Task: estimate the r²SCAN+rVV10 result for C9H15N9OZn (No. 9).
Answer: conduction-band effective mass 13.00 mₑ